{"compound": "CrIr₇", "space_group": "Fm3̄m, #225", "method": "DFT (LDA)", "single-crystal elastic constant C44 [GPa]": 290.1, "highest spin moment of any atom [μB]": 1.204, "MAE per atom (> 0 for easy axis) [meV per atom]": 0.000, "volumetric magnetocrystalline anisotropy K_mc (positive for easy axis, negative for easy plane) [MJ/m³]": 0.000, "atomic orbital magnetic moment (most magnetic element) [μB]": 0.041, "Voigt-Reuss-Hill Poisson ratio ν_VRH": 0.234}
{"compound": "MgInAsSe", "space_group": "R3m", "method": "SevenNet-0 (machine-learned potential)", "single-crystal elastic constant C44 [GPa]": 15.42, "Voigt-Reuss-Hill Poisson ratio ν_VRH": 0.311, "polycrystalline longitudinal elastic wave velocity v_l [km s⁻¹]": 3.896, "speed of sound (shear waves, polycrystal) [km s⁻¹]": 2.040, "elastic-constant Debye temperature T_D [K]": 222.6}
{"compound": "TiTa₃Co₇Cu", "space_group": "P3m1, #156", "method": "PET-OMat-S (machine-learned potential)", "single-crystal elastic constant C44 [GPa]": 52.61, "Voigt-Reuss-Hill Poisson ratio ν_VRH": 0.326, "polycrystalline longitudinal elastic wave velocity v_l [km s⁻¹]": 5.112, "speed of sound (shear waves, polycrystal) [km s⁻¹]": 2.599, "elastic-constant Debye temperature T_D [K]": 371.7}
{"compound": "Ga₃Al₅Sb₇As", "space_group": "R3m, #160", "method": "MACE-MPA-0 (machine-learned potential)", "single-crystal elastic constant C44 [GPa]": 22.55, "Voigt-Reuss-Hill Poisson ratio ν_VRH": 0.290, "Vickers hardness (empirical model) [GPa]": 3.914, "polycrystalline longitudinal elastic wave velocity v_l [km s⁻¹]": 4.387, "speed of sound (shear waves, polycrystal) [km s⁻¹]": 2.386, "elastic-constant Debye temperature T_D [K]": 258.0}
{"compound": "PbTiAs₂O₈", "space_group": "P3̄, #147", "method": "MACE-MPA-0 (machine-learned potential)", "single-crystal elastic constant C44 [GPa]": 17.21, "Voigt-Reuss-Hill Poisson ratio ν_VRH": 0.347, "polycrystalline longitudinal elastic wave velocity v_l [km s⁻¹]": 3.514, "speed of sound (shear waves, polycrystal) [km s⁻¹]": 1.699, "elastic-constant Debye temperature T_D [K]": 234.9}
{"compound": "MgFeSn₂O₆", "space_group": "R3, #146", "method": "SevenNet-l3i5 (machine-learned potential)", "single-crystal elastic constant C44 [GPa]": 36.69, "Voigt-Reuss-Hill Poisson ratio ν_VRH": 0.339, "polycrystalline longitudinal elastic wave velocity v_l [km s⁻¹]": 5.854, "speed of sound (shear waves, polycrystal) [km s⁻¹]": 2.886, "elastic-constant Debye temperature T_D [K]": 422.1}
{"compound": "Rb₄PtAs₂", "space_group": "R3̄m, #166", "method": "PET-OMat-S (machine-learned potential)", "single-crystal elastic constant C44 [GPa]": 4.48, "Voigt-Reuss-Hill Poisson ratio ν_VRH": 0.308, "polycrystalline longitudinal elastic wave velocity v_l [km s⁻¹]": 2.358, "speed of sound (shear waves, polycrystal) [km s⁻¹]": 1.241, "elastic-constant Debye temperature T_D [K]": 119.5}
{"compound": "Sc6ZnSe2", "space_group": "P-62m", "method": "PET-OMat-S (machine-learned potential)", "single-crystal elastic constant C44 [GPa]": 56.61, "Voigt-Reuss-Hill Poisson ratio ν_VRH": 0.291, "polycrystalline longitudinal elastic wave velocity v_l [km s⁻¹]": 5.203, "speed of sound (shear waves, polycrystal) [km s⁻¹]": 2.826, "elastic-constant Debye temperature T_D [K]": 343.0}
{"compound": "K₃TeF", "space_group": "Pm3̄m, #221", "method": "DFT-PBEsol", "single-crystal elastic constant C44 [GPa]": 13.76, "Voigt-Reuss-Hill Poisson ratio ν_VRH": 0.227, "polycrystalline longitudinal elastic wave velocity v_l [km s⁻¹]": 3.736, "speed of sound (shear waves, polycrystal) [km s⁻¹]": 2.220, "elastic-constant Debye temperature T_D [K]": 239.7}
{"compound": "SrOs₂O₆", "space_group": "P6₃/mcm, #193", "method": "N12", "single-crystal elastic constant C44 [GPa]": 27.26, "Voigt-Reuss-Hill Poisson ratio ν_VRH": 0.349, "polycrystalline longitudinal elastic wave velocity v_l [km s⁻¹]": 4.458, "speed of sound (shear waves, polycrystal) [km s⁻¹]": 2.149, "elastic-constant Debye temperature T_D [K]": 299.4}
{"compound": "Sr6SbP5", "space_group": "P31m", "method": "PET-OMat-S (machine-learned potential)", "single-crystal elastic constant C44 [GPa]": 20.70, "Voigt-Reuss-Hill Poisson ratio ν_VRH": 0.273, "polycrystalline longitudinal elastic wave velocity v_l [km s⁻¹]": 4.360, "speed of sound (shear waves, polycrystal) [km s⁻¹]": 2.435, "elastic-constant Debye temperature T_D [K]": 259.0}
{"compound": "YMnNiP₂", "space_group": "I4̄m2, #119", "method": "MACE-MPA-0 (machine-learned potential)", "single-crystal elastic constant C44 [GPa]": 73.75, "Voigt-Reuss-Hill Poisson ratio ν_VRH": 0.243, "polycrystalline longitudinal elastic wave velocity v_l [km s⁻¹]": 5.874, "speed of sound (shear waves, polycrystal) [km s⁻¹]": 3.421, "elastic-constant Debye temperature T_D [K]": 466.4}
{"compound": "CoPt₂Pd₅", "space_group": "I4/mmm, #139", "method": "MACE-MPA-0 (machine-learned potential)", "single-crystal elastic constant C44 [GPa]": 91.55, "Voigt-Reuss-Hill Poisson ratio ν_VRH": 0.341, "polycrystalline longitudinal elastic wave velocity v_l [km s⁻¹]": 4.493, "speed of sound (shear waves, polycrystal) [km s⁻¹]": 2.205, "elastic-constant Debye temperature T_D [K]": 298.9}
{"compound": "Sn6Ge5Si", "space_group": "P3m1", "method": "SevenNet-l3i5 (machine-learned potential)", "single-crystal elastic constant C44 [GPa]": 15.21, "Voigt-Reuss-Hill Poisson ratio ν_VRH": 0.347, "Vickers hardness (empirical model) [GPa]": 2.417, "polycrystalline longitudinal elastic wave velocity v_l [km s⁻¹]": 3.628, "speed of sound (shear waves, polycrystal) [km s⁻¹]": 1.756, "elastic-constant Debye temperature T_D [K]": 190.3}
{"compound": "Al₇P₂AsSb₄", "space_group": "R3m, #160", "method": "PET-OMAD-S (machine-learned potential)", "single-crystal elastic constant C44 [GPa]": 26.81, "Voigt-Reuss-Hill Poisson ratio ν_VRH": 0.285, "Vickers hardness (empirical model) [GPa]": 4.474, "polycrystalline longitudinal elastic wave velocity v_l [km s⁻¹]": 5.107, "speed of sound (shear waves, polycrystal) [km s⁻¹]": 2.801, "elastic-constant Debye temperature T_D [K]": 315.8}
{"compound": "Pt₂AgCu₃", "space_group": "P4/mmm, #123", "method": "EAM (force field)", "single-crystal elastic constant C44 [GPa]": 72.34, "Voigt-Reuss-Hill Poisson ratio ν_VRH": 0.350, "polycrystalline longitudinal elastic wave velocity v_l [km s⁻¹]": 3.888, "speed of sound (shear waves, polycrystal) [km s⁻¹]": 1.865, "elastic-constant Debye temperature T_D [K]": 262.7}